| formula | system | functional | result |
|---|---|---|---|
| hexagonal gallium(III) nitride | Zn–Cd complex (ZnGa–CdGa), charge 0, spin 1, about C1 symmetry, nucleus: Ga with 4 N at 1.93 to 1.95 Å, 4.8 Å from the atom with the most spin | HSE06 | CQ(⁶⁹Ga) 14.4 MHz; asymmetry parameter η 0.21; Voronoi atomic spin population ρ -0.006 electrons; site-projected net spin of s character (PAW sphere) -0.005 electrons; PAW-sphere p spin population of the atom -0.007 electrons; atomic d spin population ρd (PAW sphere) 0.008 electrons |
| monoclinic gallia | N–Mg complex (NO–MgGa), charge +3, spin 1/2, on the O site with 3 Ga at a mean 1.91 Å and the Ga site with 6 O at a mean 2.00 Å, about C1 symmetry, nucleus: Ga with 4 O at 1.77 to 1.98 Å, 2.58 Å from the atom with the most spin | DD-PBE0 on HSE06 geometries | CQ(⁶⁹Ga) 52.9 MHz; Voronoi atomic spin population ρ 0.014 electrons |